Hf3Te (I-4) / r²SCAN / mass per unit volume 12.51 g/cm^3 / decomposition energy ΔEd (compound minus competing phases) 41 meV/atom / cohesive energy 5.73 eV/atom / Fermi-level density of states 0.58 per eV per atom
Co8Ni23Sn (P4/mmm) / r²SCAN / mass per unit volume 9.22 g/cm^3 / decomposition energy ΔEd (compound minus competing phases) 62 meV/atom / cohesive energy 4.60 eV/atom / Fermi-level density of states 1.14 per eV per atom
Eu3Ag2 (P4/mbm) / r²SCAN / mass per unit volume 7.26 g/cm^3 / decomposition energy ΔEd (compound minus competing phases) 2 meV/atom / cohesive energy 2.71 eV/atom / Fermi-level density of states 0.84 per eV per atom
TbAg4Cd (F-43m) / r²SCAN / mass per unit volume 9.80 g/cm^3 / decomposition energy ΔEd (compound minus competing phases) -3 meV/atom / Fermi-level density of states 0.47 per eV per atom